Q: What does revPBE give for beta-cobalt metal?
A: The total magnetic moment per atom is 1.6 Bohr magnetons per atom.
As measured, it has a saturation moment per atom of 1.7 μB (fcc, bulk phase value).

Q: What does PBE give for the (010) surface of FeCoB2 [Amm2] (8.6 Å film)?
A: The total magnetic moment per atom is 0.4 Bohr magnetons per atom.

Task: estimate the LDA result for the (10-10) PdNi surface [R-3m, #166] (4.6 Å thick layer).
Answer: total magnetic moment per atom 0.6 Bohr magnetons per atom

Task: estimate the PBE result for GdLaPd2Sb4 [P4mm, #99].
Answer: total magnetic moment per atom 0.9 Bohr magnetons per atom

Q: What does PBEsol give for the (11-20) surface of MnCo [P-6m2] (7.3 Å film) (remark: doubtful)?
A: The total magnetic moment per atom is 0.9 Bohr magnetons per atom.

Q: What does PBEsol give for manganosite (manganous oxide) (remark: not the ground state)?
A: The total magnetic moment per atom is 2.4 Bohr magnetons per atom.

Q: What does PBE give for the (11-20) surface of RhCo [R-3m] (7.9 Å film)?
A: The total magnetic moment per atom is 1.2 Bohr magnetons per atom.

Q: What does WC give for the (100) MnVO4 surface [Pmn21, #31] (8.6 Å thick layer)?
A: The total magnetic moment per atom is 0.7 Bohr magnetons per atom.

Q: What does LDA give for the (111) Be3Mn surface [Pm-3m, #221] (5.6 Å thick layer)?
A: The total magnetic moment per atom is 0.0 Bohr magnetons per atom.

Q: What does PBE give for FeB-type manganese monoboride [Pnma, #62]?
A: The total magnetic moment per atom is 0.9 Bohr magnetons per atom.
Experimentally, it has a saturation moment per atom of 0.96 μB (0 K).

Task: estimate the LDA result for the (001) surface of vanadium(IV) oxide(R) (5.6 Å thick layer).
Answer: total magnetic moment per atom 0.3 Bohr magnetons per atom

Task: estimate the LDA result for a (10-10) film of Zr (about 11 Å thick, with Ti for the outermost Zr).
Answer: total magnetic moment per atom 0.0 Bohr magnetons per atom

Q: What does PBEsol give for CrMnTe2 [P-3m1, #164]?
A: The total magnetic moment per atom is 1.8 Bohr magnetons per atom.

Task: estimate the PBE result for NaLiMgMn3O8 [R3m, #160].
Answer: total magnetic moment per atom 0.6 Bohr magnetons per atom

Task: estimate the PBE+U result for a sheet of CdMnCl4 [P2/m, #10] (2L).
Answer: total magnetic moment per atom 0.8 Bohr magnetons per atom

Q: What does PBE+rVV10L give for a sheet of Fe2PBr [P4mm, #99] (1L nanosheet)?
A: The total magnetic moment per atom is 1.3 Bohr magnetons per atom.

Q: What does PBE give for the (110) surface of Cr3Si (trichromium silicide) [Fm-3m, #225] (4.0 Å thick layer) (remark: doubtful)?
A: The total magnetic moment per atom is 0.5 Bohr magnetons per atom.

Q: What does r2SCAN give for a sheet of VSe2 [P-3m1] (2 layers) (remark: not the ground state)?
A: The total magnetic moment per atom is 0.3 Bohr magnetons per atom.

Q: What does optB88-vdW give for the (0001) surface of FeCo2 [P-3m1] (6.2 Å film)?
A: The total magnetic moment per atom is 2.0 Bohr magnetons per atom.

Task: estimate the revPBE result for TiAu3 [I4/mmm, #139].
Answer: total magnetic moment per atom 0.0 Bohr magnetons per atom

Task: estimate the PBE result for KCrAs2S7 [C2, #5].
Answer: total magnetic moment per atom 0.3 Bohr magnetons per atom

Q: What does optB88-vdW give for Ca2FeO3Cl [P4/nmm]?
A: The total magnetic moment per atom is 0.6 Bohr magnetons per atom.

Task: estimate the PBE result for a sheet of CoICl.
Answer: total magnetic moment per atom 0.6 Bohr magnetons per atom

Task: estimate the r2SCAN result for the (100) ZrTiCoSi2 surface [I-4m2, #119] (3.8 Å thick layer).
Answer: total magnetic moment per atom 0.2 Bohr magnetons per atom

Task: estimate the PBEsol result for the (101) tetragonal iron hemiboride surface (8.0 Å thick layer).
Answer: total magnetic moment per atom 1.3 Bohr magnetons per atom

Task: estimate the HSE06 result for Cr2TiS4 [C2/m, #12].
Answer: total magnetic moment per atom 0.9 Bohr magnetons per atom

Q: What does PBEsol give for a (100) film of Mg4ZnO5 (parent-cubic {211} orientation, thickness of about 9 Å, with replacement of the outermost magnesium by copper)?
A: The total magnetic moment per atom is 0.0 Bohr magnetons per atom.

Q: What does PBEsol give for NiTiCl6 [R3, #146]?
A: The total magnetic moment per atom is 0.2 Bohr magnetons per atom.

Q: What does PW91 give for yavapaiite-type BaMoP2O8?
A: The total magnetic moment per atom is 0.2 Bohr magnetons per atom.

Q: What does PBE give for the (11-20) CoPd surface [R-3m, #166] (8.0 Å thick layer)?
A: The total magnetic moment per atom is 1.2 Bohr magnetons per atom.

Task: estimate the r2SCAN+rVV10 result for the (100) surface of VNbO4 [Imm2] (6.0 Å film).
Answer: total magnetic moment per atom 0.3 Bohr magnetons per atom

Task: estimate the r2SCAN result for the (11-20) CaMn2P2 surface [P-3m1, #164] (3.7 Å thick layer).
Answer: total magnetic moment per atom 1.4 Bohr magnetons per atom